formula	case	functional	remark	result
the aqueous equilibrium [Ag(C3H4N2)(OH)] + C3H3N2⁻ ⇌ [Ag(C3H3N2)2]⁻ + H2O	ligand, in any protonation state: imidazole	r2SCAN-D4/SMD//B3LYP-D4 with 12 explicit outer waters	the same calculation in ωB97M-V/SMD missed its lab check; the method's mean absolute error on like measurements is 2.9 log units	lg K for complex formation at 25 °C 4.6
bare Ag(111)	surface Ag atom (bonded to 9 Ag, and to N of the adsorbate; level with the adsorbate-free surface's top heavy atom; one of 2 alike) beside the adsorbed product of the step N2H4 → NHNH2* + H* (N2H4 dissociates at a bond to H), coverage 0.87 per nm²	PBEsol ΔSCF on r2SCAN+rVV10 geometries	the product may have lower forms	binding energy of the Ag 3d5/2 photoemission line (zero at the Fermi level, calibrated using one measured line) 368.07 eV; ΔEB(Ag 3d5/2) relative to the substrate line -0.24 eV
the aqueous cleavage of the Ti-O bond of TiF3-OSi(OH)3 (a cluster model of a silicate of Ti) by HF with H3O⁺	3 further explicit waters, etchant at 1 mol/L, its parts already together, a path on which the metal first binds the new group	r2SCAN-D4/SMD//B3LYP-D4	this method missed its lab check; the metal has fewer neighbors than in many solids, so may react far more easily than its film; the metal may hold too few waters; ωB97M-V's barriers on metals are below measured ones; forms with a further bridge, which can be much lower, were left out	Δ‡G at 25 °C (greatest increase from the reactants or any preceding local minimum) 31.3 kJ/mol; log₁₀(k_TST/s⁻¹) per bond (25 °C, [preassociated etchant] = 1 M) 7.3
clean Ru(0001)	band of the Al-C stretch of CH3 bonded to Al (mixed with the rock of CH3 bonded to Al; one mode per cell) at the reacting site after the step AlMe3 → AlMe2* + Me*, A_cell = 1.0 nm²	r2SCAN+rVV10	such values missed their lab check in r2SCAN+rVV10; the product may have lower forms	harmonic frequency 652 1/cm
GaN(10-10), with one NH2 on each top Ga and one H on each top N	band of the Hf-Cl stretch of Cl bonded to Hf (one mode per cell) at the reacting site after the step N-H* + HfCl4 → N-HfCl3* + HCl, 1.0 nm² cell	r2SCAN+rVV10	the product may have lower forms	mean internuclear distance r of the bonds taking part in the stretch 2.346 Å; longitudinal interatomic force constant (Cartesian IFC) of the bond 13.4 eV/Å²
In-Ga-Zn oxide (amorphous, 2:3:1 metal atomic ratio)	In atom (bonded to 5 O; 2.57 Å from the defect) at interstitial H (charge -1; as H on metal; nearest metals In at 1.8 Å, Zn at 1.9 Å, Ga at 2.3 Å, In at 2.6 Å and In at 3.5 Å)	r²SCAN	not checked against measurements; a learned potential made the glass; usually not the lowest form at this charge; includes a lasting rearrangement of the glass; without the cell's charged background, about 0.2 eV higher per unit of positive charge; with the core hole its sign may differ	initial-state In 1s core-level shift (CLS) from the mean In binding energy in the defect-free film 0.23 eV; change in the atom's initial-state In 1s binding energy on introducing the defect 0.17 eV
bare rutile SnO2(110)	band of the Sn-O stretch of O bonded to Mo and two Sn (3 modes per cell) at the reacting site after the step MoO2Cl2 → MoO2Cl* + Cl*, 1.3 nm² cell	GGA-PBEsol	not checked against measurements; the product may have lower forms; less sure, as it couples to atoms that were held; rough, from few k-points	IIR per cell (in-plane, x + y) 1000 km/mol
H2(ads) on (Al,Rh)-terminated RhAl(110) with CH3(ads) already present at 8.9 nm⁻²	lateral cell area: 1.01 nm²	optB88-vdW//rev-vdW-DF2	the same calculation in rev-vdW-DF2 missed its lab check on clean surfaces	adsorption energy ΔE_ads (exothermic negative) -0.08 eV